Crystal & System & Theory & Remark & A_iso(²⁹Si) [MHz] & Axial component b of the ²⁹Si hyperfine tensor (A∥ = a + 2b) [MHz] \\
\hline
diamond cubic elemental silicon & substitutional Te atom (TeSi), charge +1, spin 1/2, about Td symmetry, nucleus: Si with 4 Si at 2.35 to 2.36 Å, 3.64 Å from the atom with the most spin, mean of 12 alike & DD-PBE0 on HSE06 geometries & probably depends on the cell's size; sensitive to the k-mesh; the isotropic part lacks core polarization & -5.56 & -0.27 \\